YAuGa6 [P4/mmm], neutral C interstitial, 32-atom cell / r²SCAN / average DOS within approximately ±0.4 eV of the Fermi level 0.310 states/eV per atom
WFe4Al [F-43m] / MGGAC / average DOS within approximately ±0.4 eV of the Fermi level 0.547 states/eV per atom / spin polarisation of the electronic states near the Fermi level 19.41 % / maximum spin magnetic moment on a single atom 2.506 μ_B
TaIr [#51], point defect Ge_Ir (site 1 of 2), 1-in-12 replacement / PBEsol / average DOS within approximately ±0.4 eV of the Fermi level 0.720 states/eV per atom
ScIrO4 [P21/c] / optPBE-vdW / average DOS within approximately ±0.4 eV of the Fermi level 0.591 states/eV per atom
YbCo2 [Fd-3m], Mn substituting for Co, 1 in 16 / r²SCAN (remark: 4f moments left out) / average DOS within approximately ±0.4 eV of the Fermi level 0.750 states/eV per atom / spin polarisation of the electronic states near the Fermi level -66.01 % / total magnetization of the cell 23.57 μ_B / maximum spin magnetic moment on a single atom 3.394 μ_B
TaMoRu2Ni2Si6 [Cm] / mBEEF / average DOS within approximately ±0.4 eV of the Fermi level 0.378 states/eV per atom
MgMo2Si2 [#127], point defect W_Mo, 1-in-12 replacement / PBEsol / average DOS within approximately ±0.4 eV of the Fermi level 0.265 states/eV per atom
AgTeF6 [#163], point defect O_F, 1-in-24 replacement / PBEsol / average DOS within approximately ±0.4 eV of the Fermi level 0.162 states/eV per atom
La2AgCu3As4 [#115], neutral point defect V_Cu (4-fold site), cell size N_atoms = 30 / r²SCAN+D3(BJ)-ATM / average DOS within approximately ±0.4 eV of the Fermi level 0.184 states/eV per atom
ordered SnS1.25Se0.25Te0.5 [#6], point defect O_S (site 3 of 5), 1-in-10 replacement / N12 / average DOS within approximately ±0.4 eV of the Fermi level 0.252 states/eV per atom
Mg3RhPt2 [#164], point defect Ca_Mg (next to 4 Pt and 4 Rh), 1-in-24 replacement / HSE06 / average DOS within approximately ±0.4 eV of the Fermi level 0.178 states/eV per atom
HfTa2MoC4 [#119] / EV93 / average DOS within approximately ±0.4 eV of the Fermi level 0.373 states/eV per atom
Ti3Ir2Si3 [#63], neutral point defect Ti_Si (next to 2 Ir and 7 Ti), cell size N_atoms = 48 / r²SCAN / average DOS within approximately ±0.4 eV of the Fermi level 0.610 states/eV per atom
Hf6VCN6 [I4/mmm], W substituting for Hf (site 3 of 3), 16.7% W / optB88-vdW / average DOS within approximately ±0.4 eV of the Fermi level 0.445 states/eV per atom
RhIn2S4 [#74], point defect Cl_S (next to 3 In and 1 Rh), 1-in-16 replacement / HISS+SOC / average DOS within approximately ±0.4 eV of the Fermi level 0.196 states/eV per atom
Cu3Al [P63/mmc] / LDA / average DOS within approximately ±0.4 eV of the Fermi level 0.302 states/eV per atom